VPd2 (space group Immm) by r2SCAN with spin–orbit coupling -> orbital magnetic moment of vanadium with spins along c 0.016 Bohr magnetons, mL(V) with the spin axis along [1 0.61 0] 0.001 Bohr magnetons, mL(Pd) with the spin axis along [1 0.61 0] 0.004 Bohr magnetons
SiN1.333 glass, Co incorporated on the Si site (Co_Si), mean over sites by DFT-HSE06 (remark: this method missed its lab check in oxides; a learned potential made the glass) -> E_vert(0→-1) referenced to the valence band maximum 1.40 eV, E_CBM − ε_vert(0→-1) 2.91 eV, E_vert(-1→-2) referenced to the valence band maximum 2.42 eV, E_CBM − ε_vert(-1→-2) 1.79 eV, E_vert(-2→-1) referenced to the valence band maximum 1.05 eV, E_CBM − ε_vert(-2→-1) 3.16 eV
Tl3BSe3 (space group P21/m), Si incorporated on the B sublattice (Si_B) by DFT-HSE06 (remark: further charges may be stable) -> E(1−/1+) - E_VBM 0.74 eV, E_CBM - E(1−/1+) 0.49 eV
CaSn2F6 (space group P-1), O incorporated on the F sublattice (O_F), site 2i at 0.41 0.94 0.11 by r2SCAN+rVV10 with HSE06 band edges -> E(2+/3+) - E_VBM 0.31 eV, E(1+/2+) - E_VBM 0.35 eV